compound; symmetry; case; measured; functional; result
LiBa2ScO4; P4/mmm; -; -; DFT (r2SCAN); "density 4.77 g/cm³; cohesive energy 5.54 eV/atom"
Li4Cu3Ni3Te2O16; R32; -; -; DFT (r2SCAN); "density 5.18 g/cm³; energy above competing phases 20 meV/atom; cohesive energy 4.21 eV/atom; states at Fermi level 0.23 per eV per atom"
MoRhSi; Pnma; -; -; DFT (r2SCAN); "density 9.01 g/cm³; cohesive energy 5.83 eV/atom; states at Fermi level 0.249 per eV per atom"
Sc2MgCu3; P-3m1; -; -; DFT (r2SCAN); "density 5.16 g/cm³; energy above competing phases 11 meV/atom; cohesive energy 3.79 eV/atom; states at Fermi level 0.60 per eV per atom"
orthorhombic Ca2Al2Sn2O9; Pbcn; -; -; DFT (r2SCAN); "density 4.64 g/cm³; energy above competing phases -18 meV/atom; cohesive energy 5.68 eV/atom"
Ba6Hf5S16; I4/mmm; -; -; r²SCAN+rVV10; "density 5.42 g/cm³; energy above competing phases 17 meV/atom; cohesive energy 5.73 eV/atom"
rhombohedral Hf2C; R-3m; -; -; DFT (r2SCAN); "density 12.50 g/cm³; energy above competing phases 38 meV/atom; cohesive energy 7.52 eV/atom; states at Fermi level 0.65 per eV per atom"
hexagonal AcHf2N3; P63/mmc; -; -; DFT (r2SCAN); "density 12.34 g/cm³; energy above competing phases 59 meV/atom; cohesive energy 6.76 eV/atom; states at Fermi level 0.21 per eV per atom"
Nb3WSe8; P63/mmc; -; -; r²SCAN+rVV10; "density 7.02 g/cm³; energy above competing phases 15 meV/atom; cohesive energy 5.09 eV/atom; states at Fermi level 0.46 per eV per atom"
rhombohedral Fe53Rh; R32; -; -; DFT (r2SCAN); "density 7.70 g/cm³; energy above competing phases 149 meV/atom; cohesive energy 4.54 eV/atom; states at Fermi level 0.70 per eV per atom"
Ti3S; Cmcm; no spin; -; DFT (r2SCAN); "density 4.86 g/cm³; cohesive energy 5.17 eV/atom; states at Fermi level 0.639 per eV per atom"
Ta2C; Pbcn; -; "Ta2C (hexagonal): cohesive energy 8.58 eV per atom (atomization energy from thermochemical data at 298 K); Ta2C (phase not stated): density 15.1 g/cm³ (298 K, specific gravity relative to water)"; DFT (r2SCAN); "density 15.02 g/cm³; energy above competing phases 51 meV/atom; cohesive energy 8.49 eV/atom; states at Fermi level 0.28 per eV per atom"
LiSr3Pd; Pnma; -; -; DFT (r2SCAN); "density 3.34 g/cm³; energy above competing phases 56 meV/atom; cohesive energy 2.44 eV/atom; states at Fermi level 0.66 per eV per atom"
monoclinic SrSeO3; P21/m; -; -; optB86b-vdW; "density 4.66 g/cm³; energy above competing phases -122 meV/atom"
C11b FeAl2; -; -; -; DFT (r2SCAN); "density 4.81 g/cm³; energy above competing phases -21 meV/atom; cohesive energy 4.21 eV/atom; states at Fermi level 0.01 per eV per atom"
Li2ThN2; P-3m1; -; Li2ThN2 (P-3): density 6.98 g/cm³ (X-ray density); DFT (r2SCAN); "density 7.00 g/cm³; energy above competing phases -114 meV/atom; cohesive energy 4.95 eV/atom"
tetragonal LiTh2Si2; P4/mbm; -; -; DFT (r2SCAN); "density 7.47 g/cm³; cohesive energy 5.19 eV/atom; states at Fermi level 0.209 per eV per atom"
hexagonal Au2CdBi; P-6m2; -; -; DFT (r2SCAN); "density 12.59 g/cm³; energy above competing phases 27 meV/atom; cohesive energy 2.66 eV/atom; states at Fermi level 0.30 per eV per atom"
monoclinic ZnSnAsP; Cc; -; -; DFT (r2SCAN); "density 5.04 g/cm³; energy above competing phases 2 meV/atom; cohesive energy 3.01 eV/atom"
orthorhombic Cu5Au; Cmmm; -; -; DFT (r2SCAN); "density 11.38 g/cm³; energy above competing phases 8 meV/atom; cohesive energy 3.84 eV/atom; states at Fermi level 0.30 per eV per atom"
cubic MgPt2Al; Fm-3m; -; -; DFT (r2SCAN); "density 12.37 g/cm³; energy above competing phases 54 meV/atom; cohesive energy 5.14 eV/atom; states at Fermi level 0.37 per eV per atom"
orthorhombic LiHf2N3; Cmcm; -; -; DFT (r2SCAN); "density 8.36 g/cm³; energy above competing phases 116 meV/atom; cohesive energy 6.44 eV/atom"
orthorhombic Dy8In4Si7; Amm2; treated as non-magnetic; -; DFT (r2SCAN); "density 7.63 g/cm³; states at Fermi level 0.307 per eV per atom"
trigonal Gd3N2Se; P-3m1; -; -; DFT (r2SCAN); "density 8.84 g/cm³; energy above competing phases 19 meV/atom; cohesive energy 5.87 eV/atom; states at Fermi level 0.22 per eV per atom"